With transition-state theory on optB88-vdW//r2SCAN+rVV10 (no better than guessing on published processes), we obtain for the initial uptake of bis(cyclopentadienyl)cobalt after the inhibitor bis(dimethylamino)dimethylsilane (100 Pa; a layer with a one-molecule gap in each cell wherever it stays, which leaves Co(0001) with none) on bare Co(0001) vs. a-SiO$_2$ (4.1 OH/nm²) (precursor pressure at the surface 10 Pa) (remark: r2SCAN+rVV10 missed its lab check on sticking probabilities; first steps on ideal surfaces, not a film's selectivity; one patch of a glass that a learned potential made; the slab has a lower form; this approach missed its lab check on selectivity; uptake on Co(0001) may be too high; uptake on SiO2 is rough) a base-10 logarithm of the uptake rate on Co(0001) relative to SiO$_2$ at 150 °C of 9.1, a base-10 logarithm of the uptake rate on Co(0001) relative to SiO$_2$ at 250 °C of 8.3 and a base-10 logarithm of the uptake rate on Co(0001) relative to SiO$_2$ at 350 °C of 7.8.